Calculated properties

CaPd2In [P63/mmc] by r2SCAN -> computed band-gap energy 0.00 eV
monoclinic Ca₃PuN₄ [P2/c, monoclinic] by r2SCAN -> CBM effective mass 13.00 m_e